Computed values

Calculations on LaOBr on ZrSeS with r2SCAN+rVV10 with HSE06 band edges (remark: this method failed a lab check: barrier for holes) yield a valence band offset Ev(ZrSeS) − Ev(LaOBr) of 1.64 eV.
Calculations on MoTe2 on Mo0.25W0.75Se2 with r2SCAN+rVV10 with HSE06 band edges (remark: this method failed a lab check: barrier for holes) yield a valence band offset Ev(Mo0.25W0.75Se2) − Ev(MoTe2) of -0.246 eV.
With r2SCAN+rVV10 with HSE06 band edges, we obtain for a MoxW1−xS2 (x = 0.25)/WSSe heterobilayer (remark: this method failed a lab check: barrier for holes) a valence band offset Ev(WSSe) − Ev(Mo0.25W0.75S2) of 0.703 eV.
With r2SCAN+rVV10 with HSE06 band edges, we obtain for a LaOI/ZrSSe heterobilayer (remark: this method failed a lab check: barrier for holes) a valence band offset Ev(ZrSSe) − Ev(LaOI) of 0.675 eV.
With r2SCAN+rVV10 with HSE06 band edges, we obtain for a MoTeSe/PtSeS heterobilayer (remark: this method failed a lab check: barrier for holes) a valence band offset Ev(PtSeS) − Ev(MoTeSe) of -0.884 eV.
With r2SCAN+rVV10 with HSE06 band edges, we obtain for a MgBr2/HfS2 heterobilayer (remark: this method failed a lab check: barrier for holes) a valence band offset Ev(HfS2) − Ev(MgBr2) of 1.15 eV.
With r2SCAN+rVV10 with HSE06 band edges, we obtain for a GaTe/WSeS heterobilayer (remark: this method failed a lab check: barrier for holes) a valence band offset Ev(WSeS) − Ev(GaTe) of -0.243 eV.
With r2SCAN+rVV10 with HSE06 band edges, we obtain for a MoTeS/ZrS2 heterobilayer (remark: this method failed a lab check: barrier for holes) a valence band offset Ev(ZrS2) − Ev(MoTeS) of -0.734 eV.
With r2SCAN+rVV10 with HSE06 band edges, we obtain for an YOI/Bi2Se3 heterobilayer (remark: this method failed a lab check: barrier for holes) a valence band offset Ev(Bi2Se3) − Ev(YOI) of 0.558 eV.
Calculations on PtSTe on WSeTe with r2SCAN+rVV10 with HSE06 band edges (remark: this method failed a lab check: barrier for holes) yield a valence band offset Ev(WSeTe) − Ev(PtSTe) of 0.233 eV.
With r2SCAN+rVV10 with HSE06 band edges, we obtain for ZrSeS on PtS2 (remark: this method failed a lab check: barrier for holes) a valence band offset Ev(PtS2) − Ev(ZrSeS) of -0.652 eV.
Calculations on a MgCl2/SnSe heterobilayer with r2SCAN+rVV10 with HSE06 band edges (remark: this method failed a lab check: barrier for holes) yield a valence band offset Ev(SnSe) − Ev(MgCl2) of 4.55 eV.
Calculations on WTe2 on Mo0.5W0.5Se2 with r2SCAN+rVV10 with HSE06 band edges (remark: this method failed a lab check: barrier for holes) yield a valence band offset Ev(Mo0.5W0.5Se2) − Ev(WTe2) of -0.699 eV.
With r2SCAN+rVV10 with HSE06 band edges, we obtain for an arsenene/PtTe2 heterobilayer (remark: this method failed a lab check: barrier for holes) a valence band offset Ev(PtTe2) − Ev(arsenene) of 1.17 eV.
With r2SCAN+rVV10 with HSE06 band edges, we obtain for a MgI2/SnS heterobilayer (remark: this method failed a lab check: barrier for holes) a valence band offset Ev(SnS) − Ev(MgI2) of 1.71 eV.
Calculations on a CdCl2/HfS2 heterobilayer with r2SCAN+rVV10 with HSE06 band edges (remark: this method failed a lab check: barrier for holes) yield a valence band offset Ev(HfS2) − Ev(CdCl2) of 2.03 eV.
With r2SCAN+rVV10 with HSE06 band edges, we obtain for a WSi2N4/PbFI heterobilayer (remark: this method failed a lab check: barrier for holes) a valence band offset Ev(PbFI) − Ev(WSi2N4) of -1.29 eV.
With r2SCAN+rVV10 with HSE06 band edges, we obtain for a ScOBr/SnSe heterobilayer (remark: this method failed a lab check: barrier for holes) a valence band offset Ev(SnSe) − Ev(ScOBr) of 3.44 eV.
Calculations on a HfSeS/MoTe2 heterobilayer with r2SCAN+rVV10 with HSE06 band edges (remark: this method failed a lab check: barrier for holes) yield a valence band offset Ev(MoTe2) − Ev(HfSeS) of 0.980 eV.
With r2SCAN+rVV10 with HSE06 band edges, we obtain for a PbO/MoxW1−xSe2 (x = 0.75) heterobilayer (remark: this method failed a lab check: barrier for holes) a valence band offset Ev(Mo0.75W0.25Se2) − Ev(PbO) of -0.0198 eV.
With r2SCAN+rVV10 with HSE06 band edges, we obtain for a CdI2/WSSe heterobilayer (remark: this method failed a lab check: barrier for holes) a valence band offset Ev(WSSe) − Ev(CdI2) of 1.45 eV.
Calculations on WSeTe on MoTeSe with r2SCAN+rVV10 with HSE06 band edges (remark: this method failed a lab check: barrier for holes) yield a valence band offset Ev(MoTeSe) − Ev(WSeTe) of -1.01 eV.
With r2SCAN+rVV10 with HSE06 band edges, we obtain for a SnS2/PtO2 heterobilayer (remark: this method failed a lab check: barrier for holes) a valence band offset Ev(PtO2) − Ev(SnS2) of -0.809 eV.
Calculations on a PtSSe/HfSSe heterobilayer with r2SCAN+rVV10 with HSE06 band edges (remark: this method failed a lab check: barrier for holes) yield a valence band offset Ev(HfSSe) − Ev(PtSSe) of -0.158 eV.
Calculations on a phosphorene/GeSe heterobilayer with r2SCAN+rVV10 with HSE06 band edges (remark: this method failed a lab check: barrier for holes) yield a valence band offset Ev(GeSe) − Ev(phosphorene) of 0.352 eV.
With r2SCAN+rVV10 with HSE06 band edges, we obtain for a BiOCl/SnSe heterobilayer (remark: unreliable, as it has next to no gap; this method failed a lab check: barrier for holes) a valence band offset Ev(SnSe) − Ev(BiOCl) of 3.47 eV.
With r2SCAN+rVV10 with HSE06 band edges, we obtain for an InOBr/In2Se3-oct heterobilayer (remark: this method failed a lab check: barrier for holes) a valence band offset Ev(In2Se3-oct) − Ev(InOBr) of 1.06 eV.
Calculations on PbO on PtS2 with r2SCAN+rVV10 with HSE06 band edges (remark: this method failed a lab check: barrier for holes) yield a valence band offset Ev(PtS2) − Ev(PbO) of -1.10 eV.
Calculations on a PdSe2/MoTe2 heterobilayer with r2SCAN+rVV10 with HSE06 band edges (remark: this method failed a lab check: barrier for holes) yield a valence band offset Ev(MoTe2) − Ev(PdSe2) of 0.805 eV.
Calculations on a MoTe2/HfNBr heterobilayer with r2SCAN+rVV10 with HSE06 band edges (remark: this method failed a lab check: barrier for holes) yield a valence band offset Ev(HfNBr) − Ev(MoTe2) of -1.97 eV.
With r2SCAN+rVV10 with HSE06 band edges, we obtain for a PbBi2Te4/GeSe heterobilayer (remark: unreliable, as it has next to no gap; this method failed a lab check: barrier for holes) a valence band offset Ev(GeSe) − Ev(PbBi2Te4) of 0.539 eV.
With r2SCAN+rVV10 with HSE06 band edges, we obtain for LaOBr on GeH (remark: this method failed a lab check: barrier for holes) a valence band offset Ev(GeH) − Ev(LaOBr) of 2.78 eV.